Computed values

Ti2IrSi2 (titanium iridium silicide) (P4/mbm) was studied in r2SCAN+rVV10 (remark: doubtful: it includes the strain energy of another functional's geometry), where its ΔHf equals -0.97 eV per atom. Within PET-MAD-S 1.6 (machine-learned potential), a (001) slab of Cs2HgBr (cesium mercury bromide) (Cmcm) (10.3 Å film) is found to have a surface energy σ of 0.21 J m⁻². A (100) slab of Fe2PdAl2B2 (iron palladium aluminum boride) (Cmmm) (7.2 Å film) was studied in r2SCAN, where its nearest-neighbor distance averaged over all atoms equals 2.104 Å, its film thickness (nucleus to nucleus) equals 5.886 Å and its separation of the closest pair of atoms equals 1.739 Å. A neutral vacancy on the Ga sublattice (site 1 of 6) in ordered GaTe0.5S0.5 (Cm) (36-atom cell, from the pure elements) was studied in rVV10, where its defect formation energy equals 2.13 eV. Within AM05, a Sb-on-Se substitution (14-fold site) in La4N2Se3 (C2/c) (1 in 12) is found to have a net μ_spin per cell of 1 μ_B and a max. atomic spin moment ms of 0.494 μ_B. CsTlCu2Cl4 (cesium thallium copper chloride) (I222) was studied in PBEsol, where its directionally averaged hole effective mass (harmonic mean) equals 2.077 m0, its Voigt–Reuss–Hill shear modulus equals 2.85 GPa, its Young's modulus (Voigt–Reuss–Hill average) equals 7.81 GPa, its polycrystalline Poisson's ratio ν (Hill average) equals 0.369 and its vL (polycrystal) equals 1.798 km s⁻¹. TiMoWO9 (titanium molybdenum tungsten oxide) (P4mm) was studied in r2SCAN, where its theoretical energy gap equals 0.00 eV. Within TPSS, a neutral vacancy on the Te sublattice in Zr3Te2 (zirconium telluride) (I4/mmm) (25-atom cell, Zr-rich) (remark: doubtful: it includes the strain energy of another functional's geometry) is found to have a defect formation energy of 1.41 eV. Experiment gives W (Im-3m) a work function of 5.25 eV ((110) face, clean surface before Cs exposure). Within r2SCAN, a (110) slab of beta-tungsten (15.1 Å film) is found to have a work function of 4.69 eV. A (010) slab of intermetallic Zr2Pt2Ga (C2/c) (11.2 Å film) was studied in HSE12 (remark: doubtful: it includes the strain energy of another functional's geometry), where its surface energy σ equals 1.88 J m⁻². A neutral Ni-on-Sb antisite (5-fold site) in La2Pd4NiSb3 (lanthanum palladium nickel antimonide) (P-4m2) (30-atom cell) was studied in r2SCAN, where its density of states within about 0.4 eV of the Fermi energy equals 0.797 states/eV per atom. Within MACE-MPA-0 (machine-learned potential), HfZr2Ti3Sn3 (Amm2) is found to have a transverse sound velocity vt of the polycrystalline aggregate of 2.474 km s⁻¹ and a Debye characteristic temperature from elastic data of 300.5 K.